At the PBEsol level, CuIn3 (R-3m) (remark: doubtful) shows an average Fermi velocity of 11.06 10⁵ m/s.

According to PBE+D3(BJ), VSn3S8 (P2/m, #10) (-2.4% [010] uniaxial strain, lateral dimensions fixed) has an average nearest-neighbor distance of 2.476 angstrom, a d_min(S–first shell) of 2.367 angstrom and a largest S–ligand distance in the first coordination shell of 2.601 angstrom.

At the PBEsol level, ordered chalcopyrite zinc tin phosphide (+2.4% equibiaxial strain in (100)) shows a hole effective mass (harmonic mean over directions) of 0.113 m_e, an E_strained − E_unstrained of 8.059 meV/atom and a mean in-plane normal stress in the tension-positive convention of 2.402 GPa.

At the r2SCAN level, ordered Cs0.5Li0.5TaO3 (Pmm2, #25) (remark: doubtful: it includes the strain energy of another functional's geometry) shows a heat of formation of -2.8 eV per atom.